Calculations on the aqueous cleavage of the Si-C bond of SiF3-CH3 (a cluster model of a low-k organosilicate) by OH⁻ (no further explicit waters, etchant at 1 mol/L, associative path) with B3LYP-D4/C-PCM (remark: this method missed its lab check; with so few waters the separated reactants lie too high, so the etchant seems too reactive) yield a Gibbs free energy rise ΔG (25 °C, between the two barrier-defining points of ωB97M-V) of 165.3 kJ/mol.
With B3LYP-D4/C-PCM, we obtain for the attack of H3PO4(aq) that breaks the Si–N bond of Si(OH)F2-NHSiH3 (a cluster representing silicon nitride) (with 3 extra explicit water molecules and 1 M etchant, via an associative route) (remark: this method missed its lab check; ωB97M-V's Si-N barriers are far below those from measured etch rates) a Gibbs free energy rise ΔG (25 °C, between the two barrier-defining points of ωB97M-V) of 28.4 kJ/mol.
With B3LYP-D4/C-PCM, we obtain for the cleavage of the Ge–O bond by aqueous Cl⁻ in the Ge(OH)3-OGe(OH)3 cluster model of GeO2 (with 3 extra explicit water molecules and 1 M etchant, via an associative route) (remark: this method missed its lab check) a Gibbs free energy rise ΔG (25 °C, between the two barrier-defining points of ωB97M-V) of 70.9 kJ/mol.
Calculations on the aqueous cleavage of the Hf-O bond of Hf(OH)3-OHf(OH)3 (a cluster model of HfO2) by HF2⁻ (1 further explicit water, etchant at 1 mol/L, a path on which the metal first binds the new group) with B3LYP-D4/C-PCM (remark: this method missed its lab check; the metal has fewer neighbors than in many solids, so may react far more easily than its film; the metal may hold too few waters; with so few waters the separated reactants lie too high, so the etchant seems too reactive; ωB97M-V's barriers on metals are below measured ones; forms with a further bridge, which can be much lower, were left out) yield a Gibbs free energy rise ΔG (25 °C, between the two barrier-defining points of ωB97M-V) of 51.8 kJ/mol.
With B3LYP-D4/C-PCM, we obtain for germanium–hydrogen bond cleavage by HF in aqueous media for germanium modeled as a GeH(GeH3)2–H cluster (direct mechanism with no adduct intermediate, 3 additional explicit waters, etchant concentration 1 mol/L) (remark: this method missed its lab check; ωB97M-V's barriers for Ge and SiGe are far above those from measured etch rates) a Gibbs free energy rise ΔG (25 °C, between the two barrier-defining points of ωB97M-V) of 144.4 kJ/mol.
Calculations on the aqueous cleavage of the Si-Sb bond of SiH2(OH)-SbH2 (a cluster model of antimony-doped silicon) by HF (with 3 extra explicit water molecules and 1 M etchant, via an associative route) with B3LYP-D4/C-PCM (remark: this method missed its lab check) yield a Gibbs free energy rise ΔG (25 °C, between the two barrier-defining points of ωB97M-V) of 63.9 kJ/mol.
With B3LYP-D4/C-PCM, we obtain for the breaking of the Si-N bond in a cluster model of SiCN, Si(OH)3-NHCH3, on reaction with H3PO4 in the aqueous phase (with 3 extra explicit water molecules and 1 M etchant, via an associative route) (remark: this method missed its lab check; ωB97M-V's Si-N barriers are far below those from measured etch rates) a Gibbs free energy rise ΔG (25 °C, between the two barrier-defining points of ωB97M-V) of 21.9 kJ/mol.
With B3LYP-D4/C-PCM, we obtain for the aqueous cleavage of the Si-O bond of Si(OCH3)2(CH=CH2)-OCH3 by OH⁻ (with 3 extra explicit water molecules and 1 M etchant, via an associative route) (remark: this method missed its lab check) a Gibbs free energy rise ΔG (25 °C, between the two barrier-defining points of ωB97M-V) of 74.1 kJ/mol.
Calculations on the aqueous oxidation of the Ga-As bond of Ga(OH)2(H2O)-AsH2 (a cluster model of GaAs) by H2O2 (4 further explicit waters, etchant at 1 mol/L, multistep oxidation) with B3LYP-D4/C-PCM (remark: this method missed its lab check; the metal has fewer neighbors than in many solids, so may react far more easily than its film; the metal may hold too few waters; ωB97M-V's barriers on metals are below measured ones) yield a Gibbs free energy rise ΔG (25 °C, between the two barrier-defining points of ωB97M-V) of 80.6 kJ/mol.
With B3LYP-D4/C-PCM, we obtain for the aqueous cleavage of the Si-N bond of Si(OH)3-N(SiH3)2 (a cluster model of silicon nitride) by water (helped by NH4⁺) (3 further explicit waters, etchant at 1 mol/L, associative path) (remark: this method missed its lab check; ωB97M-V's Si-N barriers are far below those from measured etch rates) a Gibbs free energy rise ΔG (25 °C, between the two barrier-defining points of ωB97M-V) of 104.2 kJ/mol.
Calculations on the reaction of the silicon oxynitride model cluster Si(NHSiH3)2(OH)-OSiH3 with aqueous HF2⁻ to break the Si–O bond (with 3 extra explicit water molecules and 1 M etchant, via an associative route) with B3LYP-D4/C-PCM (remark: this method missed its lab check) yield a Gibbs free energy rise ΔG (25 °C, between the two barrier-defining points of ωB97M-V) of 69.9 kJ/mol.
Calculations on Si-N bond breaking in silicon nitride (modeled by the cluster Si(NHSiH3)2F-NHSiH3) by H2O with assistance from F⁻ in aqueous solution (with 3 extra explicit water molecules and 1 M etchant, via an associative route) with B3LYP-D4/C-PCM (remark: this method missed its lab check; ωB97M-V's Si-N barriers are far below those from measured etch rates) yield a Gibbs free energy rise ΔG (25 °C, between the two barrier-defining points of ωB97M-V) of 66.6 kJ/mol.
With B3LYP-D4/C-PCM, we obtain for the aqueous cleavage of the Si-N bond of Si(NH2)2-NH in the ring Si(NH2)2NH(SiH2NH) (a cluster model of silicon nitride) by F⁻ (with 3 extra explicit water molecules and 1 M etchant, via an associative route) (remark: this method missed its lab check; ωB97M-V's Si-N barriers are far below those from measured etch rates) a Gibbs free energy rise ΔG (25 °C, between the two barrier-defining points of ωB97M-V) of 63.2 kJ/mol.
Calculations on the aqueous cleavage of the Zn-O bond of Zn(OH)(H2O)2-OIn(OH)2(H2O) (a cluster model of an oxide of In, Ga, Zn or Sn, such as IGZO or ITO) by water (hydrolyzed in pure water, 3 more waters included explicitly) with B3LYP-D4/C-PCM (remark: this method missed its lab check; the metal has fewer neighbors than in many solids, so may react far more easily than its film; the metal may hold too few waters; ωB97M-V's barriers on metals are below measured ones; forms with a further bridge, which can be much lower, were left out) yield a Gibbs free energy rise ΔG (25 °C, between the two barrier-defining points of ωB97M-V) of 40.3 kJ/mol.
With B3LYP-D4/C-PCM, we obtain for the aqueous cleavage of the Si-Ge bond of SiH(GeH3)F-GeH3 (a cluster model of SiGe) by HF (3 further explicit waters, etchant at 1 mol/L, associative path) (remark: this method missed its lab check; ωB97M-V's barriers for Ge and SiGe are far above those from measured etch rates) a Gibbs free energy rise ΔG (25 °C, between the two barrier-defining points of ωB97M-V) of 103.6 kJ/mol.
With B3LYP-D4/C-PCM, we obtain for the Si–N bond-breaking reaction of Si(OH)3-N(SiH3)2 (a cluster representing silicon nitride) with HF and acetic acid in water (3 additional explicit water molecules, 1 M preassociated etchant, associative pathway) (remark: this method missed its lab check; ωB97M-V's Si-N barriers are far below those from measured etch rates) a Gibbs free energy rise ΔG (25 °C, between the two barrier-defining points of ωB97M-V) of 74.7 kJ/mol.
With B3LYP-D4/C-PCM, we obtain for aqueous Si–N bond cleavage by H2O, assisted by H3PO4, in the hydrogen-rich nitride or polysilazane cluster model SiH2(NH2)-NHSiH3 (with 3 extra explicit water molecules and 1 M etchant, via an associative route) (remark: this method missed its lab check; probably overstates the barrier, as another protonated group would leave first; ωB97M-V's Si-N barriers are far below those from measured etch rates) a Gibbs free energy rise ΔG (25 °C, between the two barrier-defining points of ωB97M-V) of 21.9 kJ/mol.
With B3LYP-D4/C-PCM, we obtain for Si–N bond cleavage by F⁻ in the silicon nitride cluster model Si(NHSiH3)2(NH2)-NHSiH3 in aqueous solution (with 3 extra explicit water molecules and 1 M etchant, via an associative route) (remark: this method missed its lab check; ωB97M-V's Si-N barriers are far below those from measured etch rates) a Gibbs free energy rise ΔG (25 °C, between the two barrier-defining points of ωB97M-V) of 93.6 kJ/mol.
With B3LYP-D4/C-PCM, we obtain for the aqueous cleavage of the Si-H bond of Si(OSiH3)3-H (a cluster model of silicon's native oxide) by HO2⁻ (keeping its O-O bond) (with 3 extra explicit water molecules and 1 M etchant, via an associative route) (remark: this method missed its lab check) a Gibbs free energy rise ΔG (25 °C, between the two barrier-defining points of ωB97M-V) of 48.4 kJ/mol.
Calculations on the aqueous oxidation of the Si-H bond of Si(OSiH3)3-H (a cluster model of silicon's native oxide) by H2O2 with F⁻ (stepwise oxidation mechanism, with 3 additional explicit waters, etchant as a preformed complex at 1 M) with B3LYP-D4/C-PCM (remark: this method missed its lab check) yield a Gibbs free energy rise ΔG (25 °C, between the two barrier-defining points of ωB97M-V) of 93.5 kJ/mol.
Calculations on the Sn–O scission reaction between HCl and a water-solvated tin silicate cluster (Sn(OH)3-OSi(OH)3) (reactants plus 3 explicit H2O, preformed etchant complex conc. 1 M, incoming group attaches to the metal first) with B3LYP-D4/C-PCM (remark: this method missed its lab check; the metal has fewer neighbors than in many solids, so may react far more easily than its film; the metal may hold too few waters; ωB97M-V's barriers on metals are below measured ones; forms with a further bridge, which can be much lower, were left out) yield a Gibbs free energy rise ΔG (25 °C, between the two barrier-defining points of ωB97M-V) of 45.0 kJ/mol.
Calculations on Ge-O bond breaking by acid hydrolysis (H3O⁺, aqueous) in the Ge(OH)3-OGe(OH)3 cluster model of GeO2 (with 3 extra explicit water molecules and 1 M etchant, via an associative route) with B3LYP-D4/C-PCM (remark: this method missed its lab check; probably too high, as the hydronium must stay beside the bond) yield a Gibbs free energy rise ΔG (25 °C, between the two barrier-defining points of ωB97M-V) of 51.5 kJ/mol.
With B3LYP-D4/C-PCM, we obtain for the reaction of F⁻(aq) with the low-k SiOCH model cluster Si(OH)3-CH3 that breaks the Si–C bond (with 3 extra explicit water molecules and 1 M etchant, via an associative route) (remark: this method missed its lab check) a Gibbs free energy rise ΔG (25 °C, between the two barrier-defining points of ωB97M-V) of 184.9 kJ/mol.
Calculations on the aqueous cleavage of the Si-O bond of Si(OH)3-OPO(OH)2 (a cluster model of phosphosilicate glass) by HF2⁻ (3 further explicit waters, etchant at 1 mol/L, associative path) with B3LYP-D4/C-PCM (remark: this method missed its lab check) yield a Gibbs free energy rise ΔG (25 °C, between the two barrier-defining points of ωB97M-V) of 17.8 kJ/mol.
Calculations on the aqueous cleavage of the Si-N bond of SiF2-NH in the ring SiF2NH(SiH2NH)2 (a cluster model of silicon nitride) by acid hydrolysis with H3O⁺ (3 further explicit waters, etchant at 1 mol/L, associative path) with B3LYP-D4/C-PCM (remark: this method missed its lab check; ωB97M-V's Si-N barriers are far below those from measured etch rates) yield a Gibbs free energy rise ΔG (25 °C, between the two barrier-defining points of ωB97M-V) of 65.3 kJ/mol.
Calculations on the aqueous cleavage of the Si-O bond of Si(OSiH3)2(OH)-OH (a cluster model of SiO2) by HF2⁻ (3 further explicit waters, etchant at 1 mol/L, associative path) with B3LYP-D4/C-PCM (remark: this method missed its lab check) yield a Gibbs free energy rise ΔG (25 °C, between the two barrier-defining points of ωB97M-V) of 61.8 kJ/mol.
Calculations on the aqueous cleavage of the Si-C bond of Si(OH)3-CH2CH2SiH3 (a cluster model of SiC or SiCO) by OH⁻ (3 further explicit waters, etchant at 1 mol/L, associative path) with B3LYP-D4/C-PCM (remark: this method missed its lab check) yield a Gibbs free energy rise ΔG (25 °C, between the two barrier-defining points of ωB97M-V) of 170.9 kJ/mol.
With B3LYP-D4/C-PCM, we obtain for the aqueous cleavage of the Al-O bond of Al(OH)2(H2O)-OSi(OH)3 (a cluster model of a silicate of Al) by oxalic acid (3 further explicit waters, etchant at 1 mol/L, a path on which the metal first binds the new group) (remark: this method missed its lab check; the metal has fewer neighbors than in many solids, so may react far more easily than its film; the metal may hold too few waters; ωB97M-V's barriers on metals are below measured ones; forms with a further bridge, which can be much lower, were left out) a Gibbs free energy rise ΔG (25 °C, between the two barrier-defining points of ωB97M-V) of 60.3 kJ/mol.
Calculations on the breaking of the Si-N bond by OH⁻(aq) in SiN_x modeled as the cluster Si(NH2)2(OH)-N(SiH3)2 (with 3 extra explicit water molecules and 1 M etchant, via an associative route) with B3LYP-D4/C-PCM (remark: this method missed its lab check; ωB97M-V's Si-N barriers are far below those from measured etch rates) yield a Gibbs free energy rise ΔG (25 °C, between the two barrier-defining points of ωB97M-V) of 71.3 kJ/mol.
With B3LYP-D4/C-PCM, we obtain for the aqueous cleavage of the Si-Si bond of Si(OH)-Si at a corner of a ten-atom cage cut from silicon and capped with H, as on a (111) face (a cluster model of silicon) by water (3 further explicit waters, in pure water, associative path) (remark: this method missed its lab check) a Gibbs free energy rise ΔG (25 °C, between the two barrier-defining points of ωB97M-V) of 110.6 kJ/mol.
With B3LYP-D4/C-PCM, we obtain for the aqueous oxidation of the Si-H bond of Si(SiH3)F2-H (a cluster model of silicon) by peracetic acid (3 further explicit waters, etchant at 1 mol/L, multistep oxidation) (remark: this method missed its lab check) a Gibbs free energy rise ΔG (25 °C, between the two barrier-defining points of ωB97M-V) of 54.7 kJ/mol.
Calculations on the breaking of the Ga-P bond in a cluster model of GaP, Ga(OH)2(H2O)-PH2, on reaction with HF in the aqueous phase (6 added explicit waters, c(etchant) = 1 mol/L, via initial addition of the new group to the metal) with B3LYP-D4/C-PCM (remark: this method missed its lab check; the metal has fewer neighbors than in many solids, so may react far more easily than its film; the metal may hold too few waters; ωB97M-V's barriers on metals are below measured ones) yield a Gibbs free energy rise ΔG (25 °C, between the two barrier-defining points of ωB97M-V) of 63.5 kJ/mol.